{"formula": "tantalum phosphide", "sg": "No. 109", "xc": "r²SCAN", "shear modulus of elasticity [GPa]": 128, "modulus of elasticity in tension [GPa]": 320}
{"formula": "Ti8N5", "sg": "No. 115", "xc": "r²SCAN+rVV10", "shear modulus of elasticity [GPa]": 107, "modulus of elasticity in tension [GPa]": 276}
{"formula": "HfZr5Si4", "sg": "No. 83", "xc": "r²SCAN", "shear modulus of elasticity [GPa]": 97, "modulus of elasticity in tension [GPa]": 237}
{"formula": "MnFe6Co", "sg": "No. 166", "xc": "r²SCAN", "shear modulus of elasticity [GPa]": 91, "modulus of elasticity in tension [GPa]": 231}
{"formula": "Nb5In", "sg": "No. 12", "xc": "r²SCAN", "shear modulus of elasticity [GPa]": 51, "modulus of elasticity in tension [GPa]": 139}
{"formula": "PbSi7", "sg": "P-43m", "xc": "GGA-PBEsol", "shear modulus of elasticity [GPa]": 47, "modulus of elasticity in tension [GPa]": 117}
{"formula": "Ca3MgSn3", "sg": "No. 12", "xc": "r²SCAN+rVV10", "shear modulus of elasticity [GPa]": 28, "modulus of elasticity in tension [GPa]": 69}
{"formula": "Na2AgSb", "sg": "No. 63", "xc": "r²SCAN+rVV10", "shear modulus of elasticity [GPa]": 17, "modulus of elasticity in tension [GPa]": 42}